DFT results

## amorphous HfO2 with 6.7 OH/nm², bis(tert-butylimido)bis(dimethylamido)molybdenum adsorbed, 2.39 nm² cell, gas at 10 Pa
transition-state theory on optB88-vdW//r2SCAN+rVV10 results
remark: not checked against measurements; one patch of a glass that a learned potential made
log10 of the equilibrium fractional coverage of the molecular (non-dissociated) precursor state at 250 °C, ignoring its reactions: -4.4

## bare TiN(100), Mo(CO)6 adsorbed, 1.16 nm² cell, gas at 10 Pa
transition-state theory on r2SCAN+rVV10 results
remark: not checked against measurements
log10 of the equilibrium fractional coverage of the molecular (non-dissociated) precursor state at 250 °C, ignoring its reactions: -0.2

## amorphous Si3N4 with 4.3 NH2 and 4.3 NH per nm², carrying the product of N-H* + Ru(acac)2(CO)2 → N-Ru(acac)(CO)2* + Hacac, H2 adsorbed, 2.33 nm² cell, gas at 10 Pa
transition-state theory on optB88-vdW//r2SCAN+rVV10 results
remark: not checked against measurements; one patch of a glass that a learned potential made; the precursor's own reaction is doubtful; the slab has a lower form
log10 of the equilibrium fractional coverage of the molecular (non-dissociated) precursor state at 250 °C, ignoring its reactions: -7.9

## clean W(110), H2 adsorbed on a full inhibitor layer of (dimethylamino)trimethylsilane (bound by SiMe3(NMe2) → SiC5H14N* + ½ H2; 2.0 per nm²), 1.48 nm² cell, gas at 10 Pa
transition-state theory on r2SCAN+rVV10 results
remark: this method missed its lab check on layers' densities and losses
log10 of the equilibrium fractional coverage of the molecular (non-dissociated) precursor state at 250 °C, ignoring its reactions: -6.9

## clean Mo(110), MoCl5 adsorbed on a full inhibitor layer of FC6H4NH2 (bound by FC6H4NH2 → C6H5NF* + ½ H2; 2.6 per nm²), 1.54 nm² cell, gas at 10 Pa
transition-state theory on optB88-vdW//r2SCAN+rVV10 results
remark: not checked against measurements; the adsorbed precursor is ionized, so this holds only at about one per cell; with estimated vibrations
log10 of the equilibrium fractional coverage of the molecular (non-dissociated) precursor state at 400 °C, ignoring its reactions: -0.8

## bare Ru(0001), tris(acetylacetonato)iridium adsorbed, 1.57 nm² cell, gas at 10 Pa
transition-state theory on rev-vdW-DF2//r2SCAN+rVV10 results
remark: this method missed its lab check on desorption; crowded by its periodic images; the adsorbed molecule has a nearly broken bond
log10 of the equilibrium fractional coverage of the molecular (non-dissociated) precursor state at 250 °C, ignoring its reactions: 0.0

## alpha-cristobalite SiO2(101) with 4.9 surface NH2 sites/nm², bis(cyclopentadienyl)ruthenium adsorbed, 1.63 nm² cell, gas at 10 Pa
transition-state theory on r2SCAN+rVV10 results
remark: not checked against measurements; the slab has a lower form; the surface is metastable, as it has a lower form
log10 of the equilibrium fractional coverage of the molecular (non-dissociated) precursor state at 250 °C, ignoring its reactions: -5.6

## clean Cu(111), tricarbonyl(trimethylenemethane)ruthenium adsorbed on a full inhibitor layer of octylphosphonic acid (bound by OctPO3H2 → PC8H18O3* + ½ H2; 5.4 per nm²), less one molecule per cell,, 1.48 nm² cell, gas at 10 Pa
transition-state theory on rev-vdW-DF2//r2SCAN+rVV10 results
remark: not checked against measurements; the reference layer relaxed to a lower form; with estimated vibrations
log10 of the equilibrium fractional coverage of the molecular (non-dissociated) precursor state at 250 °C, ignoring its reactions: -11.3